DFT results

hybrid DFT (HSE06) run on NaCr2S4 in P2/m finished: theoretical band gap = 0.00 eV
PET-OMAD-S (machine-learned potential) run on Sn4Ge3Si5 in Cm, ε_biax = +2% in the (010) plane, all other strains zero finished: strain energy = 8.398 meV atom⁻¹, mean in-plane stress σ∥ (positive = tensile) = 2.330 GPa